crystal  symmetry  case  method  remark  result
Sc3AsTe2  C2/m  (10-1) surface  DFT (r2SCAN)  on (10−1), O next to Sc, H to As and Sc  energy barrier for H₂O dissociation from the molecularly adsorbed state (r²SCAN) 0.85 eV; DFT-r2SCAN transition-state energy for bond cleavage in H₂O -0.006 eV
GaTi₃N₂(101̄0) slab  P6₃/mmc, #194  -  DFT (r2SCAN)  on (10−10), O next to Ti, H to Ga and Ti  energy barrier for H₂O dissociation from the molecularly adsorbed state (r²SCAN) 0.34 eV; EFS(H₂O dissociation, adjacent fragments, r²SCAN) -1.76 eV; DFT-r2SCAN transition-state energy for bond cleavage in H₂O -0.461 eV